Computed values

- Fe5Co3PdNi (110) surface (space group P4mm), film thickness 7.6 Å: DFT-HSE06 average DOS within approximately ±0.2 eV of the Fermi level 0.203 states/eV per atom, maximum local spin moment 3.446 μB
- Ir3Rh (111) surface (space group Pm-3m), film thickness 4.4 Å: DFT-HSE06 (remark: doubtful) average DOS within approximately ±0.2 eV of the Fermi level 0.800 states/eV per atom
- Hf3P (100) surface (space group I-4), film thickness 10.6 Å: DFT-PBEsol average DOS within approximately ±0.2 eV of the Fermi level 0.856 states/eV per atom
- IrRhZnSn (space group F-43m): DFT-PBEsol average DOS within approximately ±0.2 eV of the Fermi level 0.546 states/eV per atom, mean Fermi velocity ⟨v_F⟩ 3.984 10⁵ m/s
- Ba2Mg6In (100) surface (space group C2/m), film thickness 5.3 Å: r2SCAN+D3(BJ) average DOS within approximately ±0.2 eV of the Fermi level 0.742 states/eV per atom
- Hf2Ni3CuAl2 (11-20) surface (space group P3m1), film thickness 8.2 Å: HSE12s average DOS within approximately ±0.2 eV of the Fermi level 0.492 states/eV per atom
- Pt2SnBi (space group P-6m2): DFT-PBEsol average DOS within approximately ±0.2 eV of the Fermi level 0.395 states/eV per atom, mean Fermi velocity ⟨v_F⟩ 8.643 10⁵ m/s
- ZrTiSe2Te2 (space group Pm), ultrathin sheet, 1 monolayer: rVV10 (remark: doubtful) average DOS within approximately ±0.2 eV of the Fermi level 0.310 states/eV per atom
- Sr2Ag2Ge, slab model of the (010) surface, approximately 12 Å thick, indexed in the ordered unit cell, with Cd on the outermost Ag sites: DFT-HSE06 average DOS within approximately ±0.2 eV of the Fermi level 0.329 states/eV per atom
- Hf3MoRu2 (110) surface (space group P4/mmm), film thickness 11.4 Å: DFT-HSE06 average DOS within approximately ±0.2 eV of the Fermi level 0.644 states/eV per atom
- D019 trinickel aluminide (10-10) surface, film thickness 8.7 Å: DFT-HSE06 average DOS within approximately ±0.2 eV of the Fermi level 0.358 states/eV per atom, spin polarisation in the vicinity of the Fermi level -6.55 %, maximum local spin moment 1.001 μB
- Sc3HfC2S2 (11-20) surface (space group P3m1), film thickness 5.1 Å: DFT-PBEsol (remark: doubtful) average DOS within approximately ±0.2 eV of the Fermi level 0.435 states/eV per atom
- Y3Co (001) surface (space group Pnma), film thickness 9.3 Å: DFT-HSE06 average DOS within approximately ±0.2 eV of the Fermi level 0.879 states/eV per atom
- Hf4GaSnN2 (space group P-6m2): HSE12s average DOS within approximately ±0.2 eV of the Fermi level 0.330 states/eV per atom
- YRhGe (110) surface (space group Pnma), film thickness 7.2 Å: DFT-r2SCAN average DOS within approximately ±0.2 eV of the Fermi level 0.562 states/eV per atom
- Ti3In, slab model of the (10-10) surface, with a thickness of about 10 Å: DFT-PBEsol (remark: doubtful: the cells may differ in a second way, such as a distortion that only some of them made, so their differences needn't come from the stated change) average DOS within approximately ±0.2 eV of the Fermi level 1.452 states/eV per atom
- La6Co2N (space group C2/m): r2SCAN+rVV10+SOC average DOS within approximately ±0.2 eV of the Fermi level 0.842 states/eV per atom
- Ba2La4Sb3O2 (101) surface (space group I4/mmm), film thickness 14.5 Å: BEEF-vdW average DOS within approximately ±0.2 eV of the Fermi level 0.695 states/eV per atom
- LaAg2Al2 (100) surface (space group P4/nmm), film thickness 13.2 Å: GAM average DOS within approximately ±0.2 eV of the Fermi level 0.803 states/eV per atom
- Nb2WTiO8 (100) surface (space group Cmmm), film thickness 6.8 Å: DFT-r2SCAN average DOS within approximately ±0.2 eV of the Fermi level 0.438 states/eV per atom
- Sc5NiAg4 (110) surface (space group P4/mmm), film thickness 4.6 Å: DFT-PBEsol average DOS within approximately ±0.2 eV of the Fermi level 1.084 states/eV per atom
- AuAg2In (100) surface (space group I-4m2), film thickness 6.3 Å: MS1 average DOS within approximately ±0.2 eV of the Fermi level 0.320 states/eV per atom
- Zr2Ti2VN5 (space group I4mm), (110) surface, 8.7 Å film: HISS average DOS within approximately ±0.2 eV of the Fermi level 0.228 states/eV per atom
- Ti7Rh (100) surface (space group Immm), film thickness 4.6 Å: DFT-PBEsol average DOS within approximately ±0.2 eV of the Fermi level 1.842 states/eV per atom